Calculated properties

We ran G0W0@ωB97X-D3(BJ)//ωB97X-D3(BJ) on gaseous SiH3(OAc) (name: (acetato)silane) (remark: not checked against measurements) and found that its binding energy of occupied level 12 counted down from the HOMO, degenerate levels counted once is 20.5 eV, its binding energy of occupied level 13 counted down from the HOMO, degenerate levels counted once is 24.7 eV, its binding energy of occupied level 14 counted down from the HOMO, degenerate levels counted once is 31.3 eV and its binding energy of occupied level 15 counted down from the HOMO, degenerate levels counted once is 33.8 eV.